DFT results

r2SCAN with HSE06 band edges predicts that interstitial H in TiGeO4 [P21/c] (remark: further charges may be stable) has a trap level Et − Ev (+/0) of 3.03 eV and a trap depth Ec − Et (+/0) of 0.19 eV.

HSE06 gives a Sc-site vacancy (V_Sc) in rhombohedral copper scandium oxide a trap level Et − Ev (2−/3−) of 0.75 eV and a trap depth Ec − Et (2−/3−) of 2.85 eV.

HSE06 predicts that a native Al interstitial (Al_i) in 3R-silver aluminum oxide (remark: further charges may be stable) has a trap level Et − Ev (3+/2+) of 0.45 eV, a trap depth Ec − Et (3+/2+) of 2.35 eV, a trap level Et − Ev (2+/+) of 0.88 eV and a trap depth Ec − Et (2+/+) of 1.93 eV.

r2SCAN+rVV10 with HSE06 band edges gives a Sb-site vacancy (V_Sb) in tetragonal In2AlSb3 [I-4m2] (2c site (0, 0.5, 0.25)) (remark: further charges may be stable) a trap level Et − Ev (+/−) of 0.25 eV, a trap depth Ec − Et (+/−) of 0.68 eV, a trap level Et − Ev (−/3−) of 0.91 eV and a trap depth Ec − Et (−/3−) of 0.03 eV.

r2SCAN+rVV10 with HSE06 band edges predicts that a Ga-on-Cd antisite defect (Ga_Cd) in rhombohedral CdGa4Sb4Se [R3m] has a trap level Et − Ev (+/0) of 0.79 eV and a trap depth Ec − Et (+/0) of 0.01 eV.

HSE06 gives a F-site vacancy (V_F) in tetragonal SrZnPF [P4/nmm] a trap level Et − Ev (+/0) of 1.70 eV and a trap depth Ec − Et (+/0) of 0.02 eV.

HSE06 predicts that F substituting for S (F_S) in orthorhombic InAsS3 [Cmc21] (4a position with (x, y, z) = (0, 0.41, 0.32)) has a trap level Et − Ev (+/−) of 1.06 eV and a trap depth Ec − Et (+/−) of 0.43 eV.

r2SCAN with HSE06 band edges predicts that Ho substituting for Ca (Ho_Ca) in tetragonal CaCuN [P42/mmc] (remark: further charges may be stable; 4f levels left out) has a trap level Et − Ev (+/0) of 1.37 eV and a trap depth Ec − Et (+/0) of 0.01 eV.

HSE06 gives a native P interstitial (P_i) in orthorhombic In4As3P [Pmm2] a trap level Et − Ev (+/0) of 0.64 eV and a trap depth Ec − Et (+/0) of 0.00 eV.

r2SCAN with HSE06 band edges gives a native O interstitial (O_i) in orthorhombic BaGe2O5 (barium digermanate) [Cmce] (remark: further charges may be stable) a trap level Et − Ev (0/2−) of 2.18 eV and a trap depth Ec − Et (0/2−) of 1.72 eV.

r2SCAN with HSE06 band edges gives a P-site vacancy (V_P) in rhombohedral CdGaPS [R3m] (remark: further charges may be stable) a trap level Et − Ev (3+/+) of 0.55 eV, a trap depth Ec − Et (3+/+) of 1.58 eV, a trap level Et − Ev (+/0) of 1.23 eV, a trap depth Ec − Et (+/0) of 0.90 eV, a trap level Et − Ev (0/−) of 1.40 eV and a trap depth Ec − Et (0/−) of 0.73 eV.

DD-RSH-CAM gives La on Ca's site in CaZnO2 [Pna21] a trap level Et − Ev (+/0) of 5.42 eV and a trap depth Ec − Et (+/0) of 0.07 eV.

HSE06 predicts that S on Sb's site in Sb2S3 [C2/m] (site 4i at 0.01 0 0.29) has a trap level Et − Ev (+/−) of 0.66 eV and a trap depth Ec − Et (+/−) of 1.11 eV.

r2SCAN+rVV10 with HSE06 band edges gives Sr substituting for Rb (Sr_Rb) in monoclinic RbTi2Br9 [P2/c] (remark: further charges may be stable) a trap level Et − Ev (+/0) of 1.83 eV and a trap depth Ec − Et (+/0) of 0.86 eV.

DD-RSH-CAM gives an O-site vacancy (V_O) in orthorhombic SrBiO2Br [Cmcm] (remark: further charges may be stable) a trap level Et − Ev (2+/0) of 2.76 eV, a trap depth Ec − Et (2+/0) of 2.51 eV, a trap level Et − Ev (0/−) of 4.51 eV, a trap depth Ec − Et (0/−) of 0.76 eV, a trap level Et − Ev (−/2−) of 4.91 eV and a trap depth Ec − Et (−/2−) of 0.36 eV.

r2SCAN with HSE06 band edges gives Te substituting for Sb (Te_Sb) in monoclinic Na2Sb4O7 [C2/c] (crystallographic site 8f, atomic coordinates (0.21, 0.43, 0.28)) a trap level Et − Ev (+/3−) of 2.75 eV and a trap depth Ec − Et (+/3−) of 1.29 eV.